First-principles data

crystal; space group; case; theory; remark; result
anatase titanium(IV) oxide; -; nickel-for-titanium substitution, charge 0, atom: Ti with 6 O at 1.91 to 2.01 Å, 3.0 Å from the defect; DFT (r2SCAN); metastable, as the same atoms form a lower defect; "ground-state partial charge on titanium from Bader analysis 2.34 e; Bader charge difference Δq of Ti (defective minus pristine crystal) 0.00 e"
niobium disilicide (NbSi2); P6_222; vacancy-assisted titanium migration, occupying the Nb lattice site, associated with a missing Nb atom; DFT (r2SCAN); -; "Bader atomic charge of titanium in the transition-state configuration 1.28 e; μ(Ti) at the transition state 0 μ_B; saddle-point relaxation volume 3.4 Å³; nearest titanium-silicon distance at the transition state 2.58 angstrom; nearest titanium-niobium distance at the transition state 3.19 angstrom"
bare Ti(0001) surface; -; "surface Ti atom (bonded to H and 9 Ti; 0.1 Å below the adsorbate-free surface's top heavy atom) beside reacted HCOOH (split into CHO2 (on Ti) and H (on Ti)), at a coverage of 0.84/nm²"; r²SCAN on r²SCAN+rVV10 geometries; other products may be lower; "initial-state Bader charge of Ti (no core hole) 0.04 e; Bader charge on core-ionised Ti, counting the hole's positive charge -0.55 e"
4H-carborundum; -; complex formed by a titanium-for-silicon substitution and a chlorine-for-carbon substitution, 4H polytype, charge +3, on the C site with 4 Si at 1.89 Å and the Si site with 4 C at 1.88 to 1.89 Å, atom: Ti with 4 C at 1.96 to 2.18 Å, 1 Cl at 2.53 Å and 3 Si at 2.59 Å, part of the defect; DFT (r2SCAN); -; ground-state partial charge on titanium from Bader analysis 1.71 e
clean (001)-oriented C54 TiSi2 surface; -; "surface Ti atom (bonded to 6 Si, and to O of the adsorbate; 0.1 Å below the adsorbate-free surface's top heavy atom) beside reacted Mo(CO)6 (split into C6MoO5 (on Si and Ti) and O (on Si and Ti)), at a coverage of 0.64/nm²"; r²SCAN on r²SCAN+rVV10 geometries; "the thin slab distorts; the surface is metastable, as it has a lower form; other products may be lower"; "initial-state Bader charge of Ti (no core hole) 1.28 e; Bader charge on core-ionised Ti, counting the hole's positive charge 0.87 e"
Ti interstitial in hydrogenated amorphous silicon carbonitride (a-SiCN:H, 39 at.% H); -; q = +1, average of the lowest-energy sites of the cells; DFT (r2SCAN); the glass is a bond-switching model; "atoms-in-molecules (AIM) charge on Ti 1.75 e; N↑ − N↓ 1 μ_B"
tetragonal SrTiO3; I4/mcm; Mg on Ti's site next to interstitial H, charge -1; DFT (r2SCAN); -; "Bader partial charge q on one titanium atom lying 3.3 Å from the defect center 2.27 e; Bader partial charge q on one oxygen atom lying 3.3 Å from the defect center -1.32 e; average partial charge from Bader analysis of 2 oxygen atoms 3.7 Å away from the defect center -1.31 e; average partial charge from Bader analysis of 2 titanium atoms 3.9 Å away from the defect center 2.27 e; average partial charge from Bader analysis of 2 strontium atoms 4.1 Å away from the defect center 1.62 e; Bader partial charge q on one titanium atom lying 4.3 Å from the defect center 2.28 e"
excess Ti atom in non-crystalline Al2O3; -; q = +2, average of the lowest-energy sites of the cells; DFT (r2SCAN); a learned potential made the glass; "atoms-in-molecules (AIM) charge on Ti 1.56 e; N↑ − N↓ 2 μ_B"
bare TiN (100) substrate; -; "surface Ti atom (bonded to 5 N, and to Zn of the adsorbate; 0.1 Å below the adsorbate-free surface's top heavy atom) beside the adsorbed product of the step ZnEt* → Zn* + Et* (earlier: ZnEt2 dissociates at its bond to Et), at a coverage of 0.86/nm²"; r²SCAN on r²SCAN+rVV10 geometries; the product may have lower forms; "initial-state Bader charge of Ti (no core hole) 1.78 e; Bader charge on core-ionised Ti, counting the hole's positive charge 1.40 e"
an extra Ti atom in amorphous AlN; -; charge 0, mean over cells' lowest sites; DFT (r2SCAN); a learned potential made the glass; "atoms-in-molecules (AIM) charge on Ti 1.43 e; N↑ − N↓ 1.3 μ_B"
β-trisilicon tetranitride; -; complex formed by a titanium-for-silicon substitution and a boron-for-silicon substitution, charge -1, atom: Ti with 5 N at 1.85 to 2.77 Å, part of the defect; DFT (r2SCAN); -; ground-state partial charge on titanium from Bader analysis 2.04 e
trimolybdenum silicide (Mo3Si); Pm-3n; titanium-for-molybdenum substitution; DFT (r2SCAN); -; "partial charge on titanium from Bader analysis 1.21 e; magnetic moment on the Ti atom 0 μ_B; Ω_rel -0.1 Å³; nearest Ti–Mo separation 2.42 angstrom; nearest Ti–Si separation 2.71 angstrom"